Calculated properties

monoclinic hafnia (space group P2₁/c, no. 14), Ti in an interstitial position, charge +2, atom: Hf with 7 O at 2.07 to 2.25 Å and 1 Ti at 2.53 Å, 2.5 Å from the defect by DFT (r2SCAN) (remark: the ground state's spin is unsure) -> Hf Bader charge q (ground state) 2.46 e, shift in the QTAIM atomic charge of Hf from its value in the defect-free crystal -0.19 e
ordered Hf₀.₅Zr₀.₅O₂ (space group Pc, no. 7), oxygen divacancy, polar orthorhombic phase, Hf and Zr in alternate (001) planes, charge 0, on the O site with 2 Hf at 2.12 to 2.24 Å and 2 Zr at 2.15 to 2.26 Å by DFT (r2SCAN) (remark: the vacancy's electrons may be shared out unevenly) -> QTAIM charge of a single Hf atom 1.7 Å away from the defect centre 2.14 e, QTAIM charge of a single Zr atom 1.7 Å away from the defect centre 1.87 e, QTAIM charge of a single O atom 2.3 Å away from the defect centre -1.35 e, average Bader charge of 2 O atoms 2.7 Å from the defect center -1.36 e, average Bader charge of 2 O atoms 2.9 Å from the defect center -1.36 e, QTAIM charge of a single Zr atom 2.9 Å away from the defect centre 2.09 e